DFT results

Crystal  Space group  System  Functional  Remark  Result
cubic InP  F-43m  defect pair of an oxygen-on-phosphorus substitution and a silicon-on-indium substitution, charge +1, spin 1/2, about Cs symmetry, nucleus: In with 4 P at 2.55 to 2.58 Å, 4.17 Å from the atom with the most spin, mean of 2 alike  DD-PBE0 on HSE06 geometries  this charge is never the stable one; the isotropic part lacks core polarization  A_iso(¹¹⁵In) 53.2 MHz; anisotropic ¹¹⁵In hyperfine interaction constant b (A∥ = a + 2b) 3.48 MHz
Co at the Σ9 (114)[1-10] symmetric tilt grain boundary in fcc Rh  -  0.82 solute atoms per nm²  RPBE  the same calculation in r2SCAN missed its lab check  energy change on moving the solute from its most stable bulk Rh site to the most stable segregation site (negative if bound) -0.15 eV
monoclinic ZrO2  -  defect pair of a germanium-on-zirconium substitution and a hafnium-on-zirconium substitution, charge 0  r2SCAN meta-GGA  -  O Bader charge (one atom, 1.2 Å from the defect center) -1.30 e; O Bader charge (one atom, 1.3 Å from the defect center) -1.30 e; O Bader charge (one atom, 2.4 Å from the defect center) -1.30 e; O Bader charge (one atom, 2.5 Å from the defect center) -1.32 e; O Bader charge (one atom, 2.6 Å from the defect center) -1.36 e; O Bader charge (one atom, 2.7 Å from the defect center) -1.33 e
monoclinic HfO2  P21/c  S on O's site next to Sn on Hf's site, charge -1, spin 1/2, on the O site with 3 Hf at a mean 2.08 Å, about C1 symmetry, nucleus: O with 3 Hf at 2.11 to 2.19 Å, 2.46 Å from the atom with the most spin  PBEsol on HSE06 geometries  this charge is never the stable one  Fermi contact hyperfine coupling a_iso of ¹⁷O -27.1 MHz; anisotropic part b of the ¹⁷O hyperfine interaction (A∥ = a_iso + 2b) -3.89 MHz; oxygen-17 quadrupole coupling constant (QCC) -0.69 MHz; spin-up minus spin-down electron count in the atom's Voronoi cell 0.040 electrons
diamond cubic Si  Fd-3m  defect pair of a substitutional nitrogen atom and a substitutional platinum atom, net spin 0 μB at charge +1 and 1 μB at charge 0  HSE06 + one-dimensional multiphonon theory  one charge is never the lowest (negative U); other routes probably dominate; such values missed their lab check badly, and real capture can be far faster  direct MPE hole capture cross section at 300 K (initial charge 0) 4.5e-19 cm²; direct MPE hole capture cross section at 150 K (initial charge 0) 1.2e-20 cm²; direct MPE hole capture cross section at 450 K (initial charge 0) 4.6e-18 cm²; hole trapping coefficient at 300 K via direct multiphonon emission, trap charge state 0 prior to capture 7.1e-12 cm³/s; activation energy of the hole capture cross section near 300 K for charge state 0 0.15 eV
Ru(Me-amd)2(CO)2 adsorbed on Ru(0001) precovered with 5.0 CH3 per nm²  -  1.59 nm² cell, Me-amd: N,N'-dimethylacetamidinate  RPBE//rev-vdW-DF2  the same calculation in rev-vdW-DF2 missed its lab check on clean surfaces  chemisorption or physisorption energy (negative if bound) 1.70 eV
Si–N bond-breaking reaction between H2PO4⁻ and a cluster mimicking silicon nitride (Si(OH)F2-NHSiH3) under aqueous conditions  -  3 further explicit waters, etchant at 1 mol/L, associative path  LC-ωPBE-D3(BJ)/SMD//B3LYP-D4  this method missed its lab check; ωB97M-V's Si-N barriers are far below those from measured etch rates  overall free-energy barrier ΔG‡ (25 °C, largest climb from the reactants or any earlier minimum) 21.3 kJ mol⁻¹; log10 of the pseudo-first-order Eyring rate constant per bond in s⁻¹ at 25 °C and 1 mol/L etchant 9.1
(0001) face of low quartz (α-SiO2), terminated by geminal silanols at 9.7 per nm²  -  Al atom (in C2H6Al; bonded to 2 C, and to 2 O of the surface) of the adsorbed product of the step O-H* + AlMe3 → O-AlMe2* + CH4, coverage 0.70 per nm²  HSE06 ΔSCF on r2SCAN+rVV10 geometries  its lab check passed, but had no case like this; its calibration, in a metal, may not carry over; the product may have lower forms  Al 2p3/2 binding energy (referenced to the vacuum level of the adsorbate-free surface, calibrated to one measured line) 78.68 eV